First-principles data

When TaCl5 adsorbed on bare Co(0001) (coverage 1.19 per nm², intact) is calculated with r²SCAN+rVV10, the shortest adsorbate–surface Ta–Co distance is 2.41 angstrom, the shortest adsorbate–surface Cl–Co distance is 2.37 angstrom and the largest Ta-Cl bond length change upon adsorption is 0.307 angstrom.